Simulation summary

With HSE06, we obtain for a C dopant on an O site neighboring a Ga dopant on an Al site in sapphire (Al2O3) (charge +1, spin 1/2, about C1 symmetry, nucleus: O with 1 C at 1.52 Å and 3 Al at 1.86 to 2.08 Å, 1.52 Å from the atom with the most spin) (remark: this charge is never the stable one) a net p spin on the atom (in its PAW sphere) of 0.022 electrons.
Calculations on C on O's site next to a vacancy of O in β-Ga2O3 (C2/m) (charge -1, spin 1/2, on the O site with 3 Ga at a mean 1.91 Å and the O site with 4 Ga at a mean 2.01 Å, about Cs symmetry, nucleus: O with 4 Ga at 1.89 to 2.06 Å, 1.89 Å from the atom with the most spin) with HSE06 (remark: this charge is never the stable one) yield a net p spin on the atom (in its PAW sphere) of 0.041 electrons.